Computed values

Calculations on tetragonal Ba2 Cr2 F11 K1 [No. 139] with r2SCAN+U yield a mean spins with what they induce (Cr) of 3 μB.

Calculations on monoclinic Cs2 Ni1 P2 S6 [No. 14] with r2SCAN+rVV10 yield a mean spins with what they induce (Ni) of 2 μB.

With r2SCAN, we obtain for cubic Ba2 O6 Rh1 Sc1 [No. 225] a mean spins with what they induce (Rh) of 1.99 μB.

Calculations on trigonal Cl6 Cs1 Mg1 Mo1 [No. 149] with r2SCAN+U+rVV10 yield a mean spins with what they induce (Mo) of 3 μB.

With r2SCAN, we obtain for C4H8Cl3MnN [Cmc21] a mean spins with what they induce (Mn) of 4.97 μB.

Calculations on WSi2O6 [C2/c] with r2SCAN+U yield a mean spins with what they induce (W) of 2 μB.

Calculations on MnMoN2 [Pbcm] with r2SCAN yield a mean spins with what they induce (Mn) of 4.67 μB.

Calculations on Cs2TlCoF6 [Immm] with r2SCAN+U yield a mean spins with what they induce (Co) of 4 μB.

Calculations on orthorhombic Mn2 Nb1 O8 Zr1 [No. 65] with r2SCAN yield a mean spins with what they induce (Mn) of 3.39 μB.

Calculations on monoclinic Br6 Cs1 Na1 Ru1 [No. 5] with r2SCAN+rVV10 yield a mean spins with what they induce (Ru) of 2 μB.

With r2SCAN+U+rVV10, we obtain for Hg3VO2F6 [C2/m] a mean spins with what they induce (V) of 1 μB.

Calculations on rhombohedral Cr2 Ni1 O8 Sr1 [No. 148] with r2SCAN+U yield a mean spins with what they induce (Ni) of 2 μB.

Calculations on Zr2Mo3Mn [R-3m] with r2SCAN yield a mean spins with what they induce (Mn) of 1.86 μB.

Calculations on rhombohedral Ca1 Ir1 K3 O6 [No. 167] with r2SCAN yield a mean spins with what they induce (Ir) of 1.97 μB.

With r2SCAN+U, we obtain for SrLaMnNbO6 [Pc] a mean spins with what they induce (Mn) of 5 μB.

With r2SCAN, we obtain for monoclinic Fe2 O13 Ru2 Sr8 [No. 12] a mean spins with what they induce (Fe) of 4.61 μB and a mean spins with what they induce (Ru) of 1.45 μB.